Relaxed structures from a DFT study of Si on P's site at the In core of the 90° Shockley partial in InP (F-43m)

They can include metastable forms and reference structures, such as a clean host or a free molecule. Learned potentials proposed many of the starting structures, and made any amorphous part.

The defect in the dipole's cell (In288P287Si, net moment 1 μB), relaxed in r2SCAN:
576
Lattice="20.4103 -20.5032 0.021 22.9027 20.5032 -0.0398 0 0 16.707" pbc="T T T"
P 21.236 -17.522 0.027
In 23.626 -16.652 0.03
P 16.28 -14.108 0.026
P 23.511 -14.096 0.016
In 18.695 -13.248 0.023
P 11.416 -10.687 0.035
P 18.672 -10.685 0.012
In 13.845 -9.829 0.012
In 21.084 -9.826 0.007
In 30.685 -6.441 0.01
In 9.005 -6.324 0.027
P 37.679 -3.895 0.019
P 8.995 -3.743 0.031
In 3.996 -2.98 0.026
In 1.152 0.43 0.025
P 36.877 2.926 0.009
P 7.939 3.077 -0.008
In 39.287 3.833 -0.004
P 17.384 6.384 -0.008
P 24.587 6.425 -0.012
P 31.877 6.351 0.039
In 34.307 7.229 0.01
In 19.784 7.255 -0.014
In 27.015 7.272 -0.003
P 12.653 9.813 -0.019
P 19.824 9.813 -0.002
P 27.063 9.838 -0.003
In 15.047 10.652 0.023
In 22.224 10.685 -0.01
In 29.486 10.702 0.014
P 22.19 13.245 -0.01
P 29.486 13.277 -0.003
In 17.385 14.064 0.003
In 24.596 14.103 -0.012
P 24.485 16.662 -0.023
In 19.633 17.504 -0.013
P 3.593 -0.438 0.096
In 8.343 0.561 0.071
In 31.871 3.768 0.101
P 15.005 13.193 0.077
In 33.118 -3.059 0.23
P 33.822 -0.645 0.765
P 35.978 -0.534 1.897
P 12.778 -3.815 2.007
P 29.994 -0.494 1.995
P 15.616 -0.41 1.963
P 22.911 -0.426 2.039
In 18.071 0.42 2.025
In 25.362 0.447 1.973
In 11.393 0.679 2.026
P 25.687 2.994 2.047
In 9.057 7.325 2.042
P 17.632 -17.518 2.113
In 20.036 -16.656 2.115
P 19.915 -14.1 2.106
P 27.08 -14.024 2.082
In 15.026 -13.291 2.116
In 22.315 -13.24 2.103
P 15.037 -10.71 2.107
P 22.283 -10.684 2.092
P 29.447 -10.645 2.076
In 31.863 -9.873 2.083
In 10.211 -9.786 2.125
In 17.459 -9.838 2.103
In 24.677 -9.812 2.09
P 17.517 -7.269 2.098
P 24.713 -7.26 2.08
P 31.851 -7.342 2.08
P 10.234 -7.197 2.118
In 12.687 -6.377 2.067
In 19.941 -6.41 2.088
In 27.111 -6.41 2.077
P 27.21 -3.856 2.063
P 5.276 -3.798 2.12
P 20.089 -3.849 2.083
In 15.249 -2.958 2.056
In 22.513 -2.969 2.065
In 29.609 -3.035 2.073
In 36.513 -3.023 2.115
In 7.71 -2.914 2.13
In 4.865 0.445 2.139
In 40.879 0.434 2.07
P 4.411 2.983 2.091
P 18.433 2.966 2.058
P 11.341 3.187 2.105
In 35.56 3.684 2.109
In 20.844 3.847 2.057
In 28.152 3.816 2.058
In 6.75 3.944 2.079
In 13.774 3.921 2.072
P 35.506 6.293 2.086
P 20.975 6.404 2.073
P 28.232 6.387 2.076
P 13.821 6.457 2.076
In 30.671 7.226 2.132
In 16.228 7.262 2.082
In 23.383 7.279 2.074
P 16.239 9.806 2.104
P 23.433 9.84 2.079
P 30.7 9.811 2.101
In 18.63 10.671 2.085
In 25.847 10.702 2.081
P 18.587 13.222 2.089
P 25.831 13.267 2.078
In 20.975 14.09 2.078
In 28.25 14.136 2.083
P 20.854 16.642 2.066
In 23.241 17.509 2.062
P 22.886 20.056 2.061
In 34.229 -6.491 2.207
P 7.375 -0.348 2.248
P 33.035 2.863 2.234
P 34.169 -3.962 2.35
In 32.337 0.38 2.555
In 28.804 0.431 4.031
In 37.224 0.41 3.998
P 30.646 -4.056 4.143
In 11.615 -2.971 4.125
In 26.081 -2.977 4.149
P 12.294 -0.474 4.071
P 19.235 -0.422 4.145
P 26.414 -0.431 4.117
P 39.702 -0.438 4.144
In 21.696 0.439 4.123
P 14.904 2.984 4.143
P 22.041 2.986 4.138
In 24.471 3.854 4.133
P 21.238 -17.523 4.2
In 23.63 -16.658 4.203
P 16.286 -14.112 4.198
P 23.509 -14.103 4.191
In 18.7 -13.252 4.193
In 25.893 -13.227 4.191
P 11.418 -10.697 4.206
P 18.68 -10.691 4.184
P 25.851 -10.68 4.179
In 13.839 -9.808 4.194
In 21.089 -9.83 4.18
In 28.245 -9.844 4.169
P 21.138 -7.272 4.17
P 28.247 -7.308 4.166
P 13.875 -7.228 4.185
In 30.663 -6.574 4.172
In 16.312 -6.376 4.178
In 23.54 -6.396 4.166
In 9.03 -6.27 4.21
P 37.717 -3.88 4.191
P 16.428 -3.804 4.176
P 23.676 -3.841 4.154
P 9.056 -3.658 4.223
In 3.969 -2.988 4.196
In 18.889 -2.971 4.162
P 3.602 -0.439 4.176
In 1.179 0.431 4.164
In 14.691 0.426 4.174
P 29.344 2.948 4.171
P 36.875 2.961 4.185
P 7.853 3.13 4.188
In 17.3 3.844 4.159
In 39.297 3.83 4.159
In 10.203 4.048 4.223
P 31.874 6.334 4.24
P 17.395 6.398 4.172
P 24.595 6.417 4.153
P 10.236 6.564 4.153
In 34.308 7.216 4.174
In 12.654 7.31 4.167
In 19.793 7.26 4.164
In 27.02 7.274 4.157
P 12.646 9.845 4.166
P 19.825 9.815 4.17
P 27.072 9.845 4.165
In 15.054 10.639 4.198
In 22.223 10.684 4.168
In 29.497 10.719 4.18
P 15.032 13.175 4.244
P 22.185 13.24 4.166
P 29.508 13.303 4.171
In 17.399 14.075 4.181
In 24.588 14.097 4.164
P 24.466 16.653 4.154
In 19.667 17.527 4.155
In 31.855 3.746 4.317
In 32.942 -3.109 4.437
In 8.375 0.624 4.446
P 32.261 -0.621 5.074
In 10.819 0.621 5.808
P 30.184 -0.622 5.92
P 36.188 -0.479 6.148
P 27.194 -3.876 6.246
P 20.096 -3.846 6.237
In 29.594 -3.112 6.216
In 22.515 -2.968 6.24
P 22.884 -0.423 6.212
In 40.915 0.433 6.21
In 25.301 0.468 6.215
P 18.468 2.977 6.244
P 25.661 3.009 6.233
P 11.417 3.076 6.217
In 20.875 3.847 6.235
In 13.811 3.89 6.247
In 28.111 3.856 6.226
P 13.829 6.437 6.238
P 20.988 6.407 6.249
In 23.394 7.271 6.243
P 20.862 16.651 6.247
In 23.251 17.519 6.248
P 22.941 20.073 6.237
P 17.621 -17.523 6.292
In 20.029 -16.663 6.29
P 19.91 -14.105 6.284
P 27.073 -14.044 6.294
In 15.075 -13.245 6.287
In 22.311 -13.246 6.281
P 15.06 -10.679 6.276
P 22.28 -10.688 6.271
P 29.443 -10.633 6.269
In 31.858 -9.854 6.281
In 10.215 -9.788 6.292
In 17.48 -9.824 6.269
In 24.673 -9.812 6.264
P 17.531 -7.261 6.252
P 24.708 -7.261 6.257
P 31.853 -7.317 6.284
P 10.232 -7.198 6.295
In 34.247 -6.502 6.349
In 19.951 -6.404 6.254
In 27.108 -6.426 6.255
In 12.675 -6.334 6.283
P 5.21 -3.85 6.284
P 12.744 -3.746 6.298
In 36.529 -3.024 6.27
In 7.616 -2.934 6.293
In 15.245 -2.929 6.289
P 7.002 -0.438 6.341
In 4.634 0.429 6.326
In 18.097 0.431 6.281
P 4.369 2.984 6.287
In 35.654 3.835 6.289
In 6.727 3.911 6.3
P 28.219 6.415 6.255
P 35.555 6.398 6.27
In 9.042 7.334 6.256
In 16.228 7.266 6.264
In 30.658 7.252 6.301
P 16.242 9.811 6.285
P 23.429 9.83 6.254
P 30.696 9.828 6.274
In 18.636 10.666 6.259
In 25.842 10.68 6.254
P 18.599 13.215 6.26
P 25.806 13.24 6.253
In 20.984 14.097 6.257
In 28.22 14.097 6.254
P 34.203 -3.961 6.449
P 15.638 -0.384 6.379
P 33.226 2.931 6.419
In 33.881 0.449 6.77
P 10.529 -0.465 8.106
In 29.101 0.442 8.148
P 26.6 -0.414 8.227
In 37.384 0.395 8.202
In 28.266 -9.779 8.35
P 13.899 -7.251 8.343
P 21.138 -7.261 8.347
P 28.302 -7.231 8.348
In 16.336 -6.41 8.346
In 23.543 -6.386 8.344
P 16.483 -3.854 8.329
P 30.79 -3.85 8.342
P 23.687 -3.824 8.329
In 18.924 -2.99 8.334
In 11.276 -2.933 8.287
In 26.094 -2.944 8.322
P 19.345 -0.454 8.312
P 39.786 -0.448 8.321
In 21.745 0.448 8.306
P 7.925 2.99 8.348
P 22.054 2.996 8.329
P 29.375 2.982 8.293
P 14.998 3.112 8.335
In 39.304 3.837 8.349
In 10.275 3.928 8.316
In 17.373 3.912 8.337
In 24.474 3.871 8.326
P 24.588 6.425 8.34
P 10.244 6.47 8.315
P 17.437 6.453 8.348
In 12.649 7.272 8.327
In 19.828 7.295 8.341
In 27.012 7.265 8.349
P 12.649 9.81 8.332
In 22.238 10.697 8.345
P 22.191 13.252 8.348
In 17.401 14.043 8.348
In 24.596 14.101 8.346
P 24.472 16.657 8.341
In 19.657 17.498 8.339
P 21.221 -17.525 8.387
In 23.605 -16.65 8.39
P 16.287 -14.108 8.379
P 23.507 -14.091 8.373
In 18.702 -13.248 8.374
In 25.882 -13.18 8.364
P 11.415 -10.68 8.388
P 18.679 -10.686 8.361
P 25.869 -10.633 8.355
In 13.843 -9.823 8.365
In 21.089 -9.823 8.358
In 8.953 -6.384 8.384
In 30.709 -6.413 8.362
P 37.706 -3.916 8.355
P 8.857 -3.826 8.389
In 3.978 -2.986 8.387
In 1.156 0.428 8.407
In 8.153 0.413 8.437
P 36.888 2.93 8.366
In 31.865 3.771 8.445
P 31.875 6.353 8.389
In 34.303 7.238 8.358
P 19.839 9.844 8.352
P 27.049 9.826 8.35
In 15.045 10.646 8.374
In 29.471 10.675 8.366
P 15.012 13.191 8.425
P 29.442 13.239 8.351
P 3.577 -0.444 8.463
In 14.52 0.601 8.508
In 33.201 -3.076 8.611
P 33.946 -0.609 9.228
In 12.049 0.613 9.812
P 36.002 -0.62 10.121
P 12.761 -3.736 10.296
P 30.014 -0.486 10.316
In 25.366 0.455 10.324
P 27.076 -14.046 10.431
P 22.283 -10.68 10.447
P 29.441 -10.645 10.427
In 31.857 -9.878 10.432
In 24.677 -9.803 10.444
P 17.524 -7.275 10.441
P 31.847 -7.346 10.433
P 24.715 -7.25 10.432
In 19.944 -6.41 10.436
In 27.114 -6.398 10.431
In 12.679 -6.319 10.395
P 20.098 -3.848 10.429
P 27.217 -3.843 10.411
In 22.518 -2.961 10.414
In 29.618 -3.027 10.421
In 15.282 -2.942 10.395
P 15.898 -0.45 10.406
P 22.922 -0.419 10.39
In 18.265 0.428 10.427
In 40.877 0.439 10.441
P 4.389 2.978 10.448
P 18.495 2.985 10.423
P 25.688 3.001 10.405
P 11.419 3.053 10.384
In 35.543 3.703 10.443
In 28.151 3.823 10.412
In 6.74 3.911 10.4
In 20.888 3.863 10.425
In 13.781 3.955 10.397
P 35.503 6.304 10.435
P 20.996 6.419 10.431
P 28.232 6.392 10.431
P 13.838 6.486 10.427
In 9.046 7.324 10.383
In 16.243 7.279 10.436
In 23.399 7.285 10.433
P 23.435 9.843 10.437
In 18.638 10.678 10.444
In 25.848 10.696 10.44
P 25.819 13.258 10.438
In 20.979 14.094 10.439
In 28.236 14.118 10.445
P 20.853 16.648 10.434
In 23.243 17.512 10.43
P 17.635 -17.516 10.474
In 20.04 -16.654 10.479
P 19.914 -14.099 10.464
In 15.028 -13.292 10.464
In 22.314 -13.238 10.461
P 15.041 -10.713 10.453
In 10.215 -9.778 10.481
In 17.464 -9.843 10.45
P 10.237 -7.189 10.467
P 5.239 -3.823 10.483
In 36.522 -3.13 10.459
In 7.66 -2.929 10.52
In 4.801 0.436 10.533
In 30.67 7.233 10.482
P 16.247 9.821 10.458
P 30.703 9.816 10.454
P 18.59 13.228 10.45
P 22.887 20.061 10.45
In 34.232 -6.53 10.562
P 33.022 2.882 10.587
P 34.171 -3.997 10.736
P 7.248 -0.387 10.661
In 32.331 0.409 10.945
P 12.32 -0.419 12.173
P 39.578 -0.439 12.449
In 28.81 0.429 12.365
In 37.084 0.414 12.401
In 10.236 4.001 12.446
P 23.508 -14.105 12.549
In 18.692 -13.256 12.549
In 25.892 -13.23 12.532
P 18.675 -10.695 12.539
P 25.848 -10.682 12.529
In 13.838 -9.805 12.529
In 21.084 -9.832 12.534
In 28.242 -9.848 12.522
P 21.135 -7.272 12.524
P 28.242 -7.311 12.518
P 13.877 -7.226 12.496
In 30.659 -6.583 12.527
In 16.32 -6.394 12.523
In 23.536 -6.393 12.518
P 30.633 -4.064 12.493
P 16.45 -3.831 12.509
P 23.672 -3.837 12.505
In 18.904 -2.977 12.511
In 26.077 -2.972 12.497
In 11.664 -2.893 12.458
P 26.416 -0.426 12.467
In 14.714 0.389 12.476
In 21.769 0.442 12.512
P 29.341 2.948 12.523
P 14.909 2.969 12.465
P 22.058 2.993 12.514
P 36.849 2.962 12.518
P 7.871 3.11 12.504
In 17.294 3.838 12.496
In 39.288 3.823 12.509
In 24.484 3.86 12.501
P 17.402 6.396 12.521
P 24.602 6.422 12.516
P 10.245 6.53 12.467
In 34.305 7.219 12.53
In 12.65 7.314 12.507
In 19.796 7.262 12.517
In 27.027 7.278 12.518
P 12.642 9.847 12.518
P 19.827 9.818 12.529
P 27.078 9.848 12.523
In 22.225 10.686 12.526
In 29.503 10.726 12.535
P 22.185 13.243 12.528
P 29.52 13.31 12.525
In 17.396 14.062 12.545
In 24.589 14.099 12.525
P 24.467 16.656 12.522
In 19.641 17.526 12.51
P 21.242 -17.524 12.565
In 23.634 -16.659 12.564
P 16.275 -14.119 12.551
P 11.419 -10.694 12.56
In 9.043 -6.253 12.559
P 37.699 -3.889 12.572
P 9.091 -3.643 12.566
In 3.971 -2.988 12.567
P 3.608 -0.438 12.606
P 19.339 -0.44 12.558
In 1.18 0.43 12.563
P 31.868 6.35 12.594
In 15.054 10.628 12.555
P 15.03 13.161 12.607
In 8.408 0.603 12.749
In 31.842 3.769 12.672
In 32.924 -3.121 12.809
P 32.223 -0.633 13.397
In 10.905 0.656 13.981
P 30.158 -0.639 14.263
P 36.098 -0.481 14.542
In 40.821 0.426 14.549
P 11.398 3.124 14.508
In 13.787 3.903 14.535
P 17.609 -17.523 14.642
In 20.023 -16.667 14.646
P 19.902 -14.109 14.64
P 27.083 -14.036 14.635
In 15.068 -13.245 14.64
In 22.305 -13.249 14.635
P 15.053 -10.678 14.621
P 22.272 -10.691 14.625
P 29.446 -10.652 14.612
In 31.855 -9.861 14.634
In 10.217 -9.785 14.649
In 17.475 -9.827 14.625
In 24.666 -9.82 14.614
P 17.526 -7.265 14.61
P 24.697 -7.268 14.609
P 31.842 -7.328 14.64
P 10.243 -7.195 14.642
In 12.692 -6.361 14.606
In 19.947 -6.409 14.611
In 27.098 -6.437 14.609
P 20.096 -3.852 14.598
P 27.171 -3.886 14.595
P 5.258 -3.828 14.641
P 12.78 -3.797 14.598
In 29.57 -3.132 14.567
In 15.255 -2.979 14.613
In 22.517 -2.973 14.599
In 36.489 -3.021 14.644
P 22.912 -0.431 14.608
In 18.101 0.423 14.629
In 25.327 0.463 14.589
P 4.405 2.985 14.639
P 18.435 2.97 14.6
P 25.668 3.007 14.599
In 20.851 3.843 14.597
In 35.631 3.822 14.65
In 6.755 3.927 14.602
In 28.117 3.851 14.59
P 13.832 6.446 14.58
P 20.979 6.402 14.606
P 28.223 6.413 14.614
P 35.552 6.388 14.62
In 9.062 7.313 14.574
In 16.23 7.263 14.61
In 23.388 7.271 14.602
P 16.243 9.807 14.644
P 23.433 9.831 14.61
P 30.699 9.834 14.631
In 18.634 10.668 14.618
In 25.848 10.688 14.611
P 18.592 13.218 14.628
P 25.825 13.251 14.608
In 20.975 14.102 14.612
In 28.243 14.114 14.61
P 20.846 16.659 14.601
In 23.236 17.523 14.604
P 22.869 20.073 14.588
In 34.235 -6.515 14.706
In 7.686 -2.937 14.655
P 15.646 -0.434 14.679
In 4.736 0.437 14.718
In 30.659 7.258 14.664
P 34.175 -3.983 14.811
P 7.154 -0.419 14.763
P 33.202 2.941 14.758
In 33.749 0.443 15.142
Si 11.52 -0.318 16.384
In 29.122 0.429 16.515
P 26.619 -0.426 16.595
In 37.312 0.37 16.634
In 14.239 0.489 16.633
In 10.297 3.971 16.624
In 25.884 -13.187 16.709
P 25.863 -10.643 16.704
In 28.264 -9.806 16.698
P 13.897 -7.261 16.693
P 21.132 -7.265 16.705
P 28.283 -7.261 16.699
In 16.331 -6.412 16.706
In 23.539 -6.394 16.7
P 16.47 -3.854 16.695
P 30.735 -3.893 16.692
P 23.685 -3.834 16.689
In 18.913 -3.001 16.69
In 26.092 -2.953 16.682
In 11.481 -2.893 16.663
P 19.297 -0.458 16.689
P 39.736 -0.448 16.675
In 21.714 0.44 16.677
P 14.835 3 16.668
P 22.038 2.988 16.684
P 29.384 2.972 16.651
In 17.257 3.826 16.685
In 24.464 3.868 16.683
P 10.255 6.501 16.665
In 12.665 7.279 16.674
